Simulation summary

Compound; Case; Theory; Remark; log₁₀ of the uptake-rate ratio of Ru(0001) to hydroxylated Si3N4 at 150 °C; log₁₀ of the uptake-rate ratio of Ru(0001) to hydroxylated Si3N4 at 250 °C; log₁₀ of the uptake-rate ratio of Ru(0001) to hydroxylated Si3N4 at 350 °C
bare Ru(0001) versus β-Si3N4(0001) with 6.0 OH and 6.0 NH per nm²; "initial uptake of bis(ethylcyclopentadienyl)ruthenium after the inhibitor bis(dimethylamino)dimethylsilane (100 Pa; a full layer wherever it stays), precursor at 10 Pa"; transition-state theory on optB88-vdW//r2SCAN+rVV10 (no better than guessing on published processes); "r2SCAN+rVV10 missed its lab check on sticking probabilities; first steps on ideal surfaces, not a film's selectivity; the slab has a lower form; this approach missed its lab check on selectivity; uptake on Ru(0001) is rough; uptake on hydroxylated Si3N4 may be too low"; 41.2; 33.3; 27.9